Computed values

We ran revPBE+D3(BJ) on hcp Zn (space group P63/mmc) (remark: doubtful) and found that its Fermi velocity averaged over the Fermi surface is 14.29 10⁵ m/s.
When InCuSn2 (space group P-6m2, No. 187) is calculated with r2SCAN+D3(BJ) (remark: doubtful), the Fermi velocity averaged over the Fermi surface is 11.01 10⁵ m/s.